Calculated properties

At the LAK ΔSCF on r²SCAN geometries level, an In atom (with a share of the trapped electrons; neighbours O at 2.10, 2.13 and 2.14 Å; nearest metal In at 2.79 Å; 2.74 Å from the defect) at interstitial H (charge -1; as a hydroxyl; nearest metals Zn at 2.4 Å, Ga at 2.5 Å, Ga at 2.5 Å, In at 2.7 Å and Zn at 3.2 Å) in amorphous InGaZnO4 (remark: not checked against measurements; a learned potential made the glass; metals trap two of the electrons, and in HSE06 such forms are almost never as stable as charge +1; includes a lasting rearrangement of the glass; without the cell's charged background, about 0.2 eV higher per unit of positive charge) shows an In 3d binding energy relative to the average for indium in the defect-free film of -0.30 eV.